Computed values

rev-vdW-DF2 predicts that the dissociation of SiFI3* into SiI3* and F* on the Si-terminated HfSi(210) surface (lattice parameters b < c < a) (remark: this method missed its lab check; an adsorbate has partly split; it probably has a faster way to split) has an activation energy from the adsorbed reactant of 1.38 eV.
RPBE//rev-vdW-DF2 predicts that an AlH(CH3)2 adsorbate on Al-terminated Al3Ti(110) bearing 10.0 Cl atoms nm⁻² (1.4 nm² cell) (remark: the same calculation in rev-vdW-DF2 missed its lab check on clean surfaces; the surface itself rearranges; an adsorbed state may be short-lived; the layer has a lower arrangement that the search missed; may include a further rebuilding of the surface; it binds differently on the clean surface) has a change in adsorption energy relative to the clean surface (positive = weaker binding) of 0.38 eV.
BEEF-vdW on rev-vdW-DF2 geometries gives an ordered monolayer of the phosphonic acid C11H25O4P (R-PO(OH)2 → RPO3H* + ½ H2, R = 11-hydroxyundecyl) on clean Al(111) (remark: not checked against measurements; a thicker slab binds a little more weakly; a small difference, which magnifies errors) a ΔE per added molecule (3.63 → 4.15 molecules/nm², ΔE < 0 favorable) of -3.6 eV and a ΔE per added molecule (4.15 → 4.84 molecules/nm², ΔE < 0 favorable) of -1.0 eV.
DD-r2SCAN gives a pair made of phosphorus at the nitrogen position and the fluorine interstitial in GaN (gallium(III) nitride) (net spin 0 μB at charge +3 and 1 μB at charge +2, in a metastable form at charge +3) (remark: it has rearranged away from the named sites; one charge is never the lowest (negative U); such values missed their lab check) an emission FWHM at 0 K for electron capture in charge state +3 of 0.39 eV.
ωB97M-V/SMD//B3LYP-D4 gives the first transition state in the aqueous cleavage of the Ge-O bond of GeH2(GeH3)-OH (a cluster model of germanium) by water (3 further explicit waters, in pure water, associative path; at this point: Ge-O forms and 2 H transfers) a Ge-O Wiberg bond order (bond to the leaving group) of 0.39, a partial charge on the central Ge from IAO population analysis of 0.65 e, a q_IAO(leaving O) of -0.72 e and a WBI of the forming Ge–O bond of 0.29.
r2SCAN+rVV10 predicts that Ge(110)–H (one H per surface Ge) after uptake of 0.7 O per nm² (1.36 nm² cell) has a ⟨q_Bader⟩ before modification, surface Ge sites taking up 1 added O of 0.31 e, a Q_Bader (mean, after modification) of surface Ge bonded to 1 added O of 0.65 e, a mean d(Ge–Ge) of intact back bonds, pre-modification, surface Ge receiving 1 added O of 2.433 Å and a d_bb(Ge–Ge), mean over intact back bonds, after modification, surface Ge bonded to 1 added O of 2.439 Å.
HSE06 on r2SCAN geometries gives a Zn atom (bonded to 4 O; to 5 O without the defect; 2.03 Å from the defect) at an O vacancy holding one H (charge +1; as H on metal; the missing O was bonded to 4 Zn; nearest metals Zn at 1.9 Å, Zn at 2.0 Å, Zn at 2.0 Å, Zn at 2.4 Å and Zn at 3.1 Å) in amorphous Ga-Zn oxide (Ga:Zn = 1:5) (remark: such values missed their lab check; a learned potential made the glass) a ⁶⁷Zn quadrupolar coupling constant C_Q of -24.0 MHz.
HSE06 on r2SCAN geometries gives an O atom (bonded to 4 Zn; 2.61 Å from the defect) at an O vacancy with one H 2.5 Å away (charge -1; as H on metal; the missing O was bonded to 1 In and 3 Zn; the metals nearest to the vacant site are Zn at 1.5 Å, Zn at 1.7 Å, In at 2.1 Å, Zn at 2.1 Å and Zn at 3.1 Å) in a-In-Zn-O (cation ratio In:Zn = 1:3) (remark: such values missed their lab check; a learned potential made the glass; it may ionize in a larger cell; metals trap two of the electrons, and in HSE06 such forms are almost never as stable as charge +1) a C_Q(¹⁷O) of 1.78 MHz.
PBEsol ΔSCF on r2SCAN+rVV10 geometries predicts that a surface O atom (bonded to Mo of the adsorbate; 3.6 Å above the adsorbate-free surface's top heavy atom) beside reacted MoF6 (split into F5MoO (with O from the slab, on La) and F (on La)) on hexagonal La2O3 with a bare (0001) surface (coverage 0.83 per nm²) (remark: its lab check passed, but had no case like this; the substrate's O line converged slowly; other products may be lower; a little less sure, as it converged slowly) has a XPS chemical shift of O 1s from the substrate component of 3.30 eV.
DD-r2SCAN predicts that technetium at the zirconium position in monoclinic zirconium dioxide (net spin 2 μB at charge -1 and 1 μB at charge -2) (remark: the spin is unsure) has a mass-weighted lattice relaxation ΔQ between the -1 and -2 charge states of 1.49 amu^½ Å and a largest single-atom relaxation between charge states -1 and -2 of 0.12 Å.
DD-r2SCAN gives chromium at the titanium position in anatase titania [I4_1/amd, tetragonal] (net spin 1 μB at charge +3 and 2 μB at charge +2) (remark: the same atoms are lower as another defect; the spin is unsure; the host also self-traps holes; such values missed their lab check) a vertical optical transition energy for hole ionization at q = +3 of 1.93 eV.
transition-state theory with Eckart tunneling on ωB97M-V//ωB97X-D3(BJ) predicts that the ligand-exchange pathway from MoF5 + BCl3 to MoClF4 + BCl2F in the gas phase (remark: not checked against measurements; overstated, as the saddle lies below the reactants) has a decadic logarithm of the fraction of reactive collisions in the infinite-pressure limit at 100 °C of -3.4, a decadic logarithm of the fraction of reactive collisions in the infinite-pressure limit at 200 °C of -3.9, a decadic logarithm of the fraction of reactive collisions in the infinite-pressure limit at 300 °C of -4.2 and a decadic logarithm of the fraction of reactive collisions in the infinite-pressure limit at 400 °C of -4.3.